Calculated properties

Scandium substituting for zirconium in monoclinic ZrO2 (P2_1/c) (net spin 2 μB at charge +1 and 1 μB at charge 0, in a metastable form at charge 0) was studied in HSE (remark: the same atoms are lower as another defect; the host also self-traps holes; such energies were too low in their lab check), where its vertical absorption energy for exciting a valence band electron to the defect at charge +1 equals 1.59 eV. Within HSE, Co on Ge's site in diamond-cubic Ge (Fd-3m) (at the measured lattice, charge -2, spin 3/2, about Td symmetry, nucleus: Ge with 1 Co at 2.35 Å and 3 Ge at 2.45 Å, 2.35 Å from the atom with the most spin, mean of 4 alike) is found to have a local spin population from Voronoi analysis of 0.020 electrons, a s-projected spin magnetization within the atom's PAW sphere of 0.006 electrons, a Np↑ − Np↓ in the atom's PAW sphere of -0.016 electrons and an integrated d spin density inside the atomic PAW sphere of 0.004 electrons. Within r²SCAN, Cl on O's site in amorphous Ga-Zn oxide (Ga:Zn = 1:2) (at an O site originally bonded to Ga at 1.86 Å, Ga at 1.88 Å, Zn at 1.96 Å, Fermi level at the conduction band minimum, against ½Cl2 and ½O2) (remark: a learned potential made the glass; not checked against measurements; one site in one model; in a larger cell the conduction band may take its electrons; includes a lasting rearrangement of the glass) is found to have a formation energy in charge state -1 of 3.26 eV. A surface Mo atom (bonded to 10 Mo, and to S of the adsorbate; level with the adsorbate-free surface's top heavy atom) beside reacted SF4 (split into S (on Mo) and 4 × F (on Mo)) on bare Mo(110) (coverage 0.89 per nm²) was studied in r2SCAN ΔSCF on r2SCAN+rVV10 geometries (remark: its lab check passed, but had no case like this; other products may be lower), where its BE(Mo 3d5/2) relative to the Fermi edge with single-line experimental calibration equals 227.78 eV, its ΔBE(Mo 3d5/2) vs. the substrate peak equals -0.11 eV, its Mo 3d5/2 initial-state shift vs. the substrate line equals -0.03 eV and its Mo 3d5/2 final-state shift vs. the substrate line equals -0.08 eV. Hf0.5Zr0.5O2 in the centrosymmetric, antipolar orthorhombic Pbca structure (clamped to the polar phase's (011) plane at +2% biaxial strain, in its own lowest orientation, one quasi-random Hf16Zr16O64 cell) was studied in r2SCAN+rVV10 (remark: not checked against measurements), where its pseudocubic short-axis length equals 5.016 angstrom, its second-longest pseudocubic lattice parameter equals 5.085 angstrom and its longest pseudocubic axis equals 5.355 angstrom. a missing Al atom at the 180° domain boundary on (21-30) in wurtzite-phase AlN (an IDB* with a kink every 2½ cells, whose step moves those kinks, charge -3, one defect per 123 Å² of wall) was studied in HSE06 on r2SCAN+rVV10 geometries (remark: not checked against measurements; the wall is held partway through a step, so it depends on the defects' spacing; uncorrected for its images' field, which can attract the wall), where its defect-to-DW binding energy (positive means attraction) equals 0.717 eV. Within r2SCAN+rVV10, CH4 on β-Si3N4(0001) terminated by 6.0 Si-H plus 6.0 NH per nm² (coverage 0.67 per nm², intact) is found to have a d_min(H_ads···H_surf), nonbonded of 2.16 angstrom and a maximum adsorption-induced C–H bond length change of 0.002 angstrom. Within r2SCAN+rVV10 on rescaled r2SCAN geometries, Cl trapped at a vacancy of Si in Pd2Si (P-62m) (the lowest of the inequivalent Si sites, Cl next to 9 Pd) (remark: not checked against measurements) is found to have an Eb of interstitial Cl to the vacancy (no ZPE, Eb > 0 for attraction) of 2.55 eV and a trapping energy of interstitial chlorine at the vacancy (positive if trapping is favourable, including r2SCAN zero-point energy) of 2.54 eV.